DFT results

Calculations on the ligand transfer O* + SOCl2 → O-SOCl* + Cl*, which hands Cl to a top Hf atom (originally bonded to 5 O) on clean amorphous HfO2 surface (1.19 nm² cell) with RPBE//r²SCAN+rVV10 (remark: not checked against measurements; one patch of a glass that a learned potential made; other bonds change too) yield a ΔE from the separated reactants to the product of -2.02 eV.
Calculations on the band of the symmetric N-C stretch of CH3 bonded to N (3 modes per cell) at the reacting site after the step Zn-O-H* + Hf(NMe2)4 → Zn-O-Hf(NMe2)3* + HNMe2 (earlier: ZnMe2 binds at O-H and loses Me as CH4, then H2O replaces the grafted group's Me with OH, releasing CH4) on α-cristobalite SiO2(101) with a single-silanol density of 4.9 nm⁻² (1.6 nm² cell) with rev-vdW-DF2 (remark: such values missed their lab check in r2SCAN+rVV10; the product may have lower forms) yield an intensity-weighted mean harmonic frequency of 937 cm-1.